Q: What does HSE06 + SOC give for electrons in Mg<sub>3</sub>Al<sub>2</sub>N<sub>4</sub> in C2/c?
A: The Seebeck coefficient at 600 K and a carrier concentration of 1e+18 cm⁻³ is -425 uV/K, the Seebeck coefficient at 600 K and a carrier concentration of 1e+19 cm⁻³ is -233 uV/K and the Seebeck coefficient at 600 K and a carrier concentration of 1e+20 cm⁻³ is -81 uV/K.

Q: What does r2SCAN+U give for FeSn<sub>2</sub>F<sub>11</sub> in Ibam (remark: has imaginary modes; without LO-TO splitting)?
A: The maximum zone-center phonon frequency (no LO-TO splitting) is 687 1/cm.

Task: estimate the r2SCAN + SOC result for holes in PbP7 in P21/c (remark: The undoped crystal's own electrons and holes change the coefficient by 10 μV/K or more up to 10¹⁸ per cm³ at 900 K, and the second set's often at heavier doping and lower temperature too. Those values hang on the gap, and on giving electrons and holes the same relaxation time. r2SCAN usually makes a gap too narrow. HSE06 gives these bands a gap of 1.21 eV).
Answer: Seebeck coefficient at 600 K and a carrier concentration of 1e+18 cm⁻³ 573 uV/K, Seebeck coefficient at 600 K and a carrier concentration of 1e+19 cm⁻³ 376 uV/K, Seebeck coefficient at 600 K and a carrier concentration of 1e+20 cm⁻³ 190 uV/K and Seebeck coefficient at 600 K and a carrier concentration of 1e+21 cm⁻³ 38 uV/K

Q: What does r2SCAN give for Li<sub>3</sub>BO<sub>3</sub> in P2<sub>1</sub>/c?
A: The average self-force constant of Li is 84 N/m, the average self-force constant of B is 625 N/m and the average self-force constant of O is 313 N/m.

Task: estimate the r2SCAN result for Mg<sub>2</sub>HgCdS<sub>4</sub> in I-42m.
Answer: peak center of the strongest Raman line 59 1/cm, integrated intensity of the strongest Raman line as a percentage of the total 60, absolute Raman scattering efficiency of the strongest line 730 ×10⁻⁹ per cm per sr, total Raman scattering efficiency S 1200 ×10⁻⁹ per cm per sr and average electronic permittivity ε<sub>el</sub> 5.02

Q: What does r2SCAN+rVV10 give for Cr3MoSe8 in Pm (at 600 K) (remark: metallic, and in good metals electrons carry most of the heat; the lattice part leaves out scattering by electrons, so may be too high)?
A: The κ<sub>L</sub> along a is 14 W m-1 K-1, the phonon thermal conductivity along b is 16 W m-1 K-1 and the lattice thermal conductivity κ<sub>l</sub> in the c direction is 0.97 W m-1 K-1.

Task: estimate the r2SCAN result for 1T-HfSe<sub>2</sub> in P-3m1.
Answer: fixed-lattice el-ph contribution to dE_g/dT at 300 K -0.10 meV/K, electron-phonon zero-point renormalization of the band gap (fixed lattice) -54 meV and vibrational correction to the static bandgap at 300 K without lattice expansion -62 meV

Task: estimate the r2SCAN result for AgMgP<sub>2</sub>O<sub>7</sub> in C2 (remark: without LO-TO splitting).
Answer: maximum zone-center phonon frequency (no LO-TO splitting) 1184 1/cm

Task: estimate the r2SCAN result for Sr<sub>3</sub>SbBO<sub>3</sub> in P6<sub>3</sub>/mmc.
Answer: phonon contribution to the Helmholtz free energy (T = 50 K) 62 meV atom⁻¹, phonon contribution to the Helmholtz free energy (T = 100 K) 59 meV atom⁻¹, phonon contribution to the Helmholtz free energy (T = 200 K) 43 meV atom⁻¹, phonon contribution to the Helmholtz free energy (T = 298 K) 19 meV atom⁻¹, phonon contribution to the Helmholtz free energy (T = 600 K) -92 meV atom⁻¹ and phonon contribution to the Helmholtz free energy (T = 1000 K) -295 meV atom⁻¹

Q: What does r2SCAN and r2SCAN+rVV10 give for Ba<sub>6</sub>Hf<sub>5</sub>S<sub>16</sub> in I4/mmm?
A: The static dielectric constant κ is 53.

Task: estimate the r2SCAN result for La<sub>2</sub>MnCuAs<sub>2</sub>O<sub>2</sub> in P-4m2 (temperature: 300 K).
Answer: median heat-carrier speed in the most thermally conductive direction 1.8 km/s and median relaxation time τ of the heat carriers in the direction of maximum thermal conductivity 10 ps

Task: estimate the r2SCAN result for hexagonal MgB<sub>2</sub> (temperature: 300 K).
Answer: ω at 50% κ<sub>ph</sub> accumulation 207 1/cm and ω at 90% κ<sub>ph</sub> accumulation 581 1/cm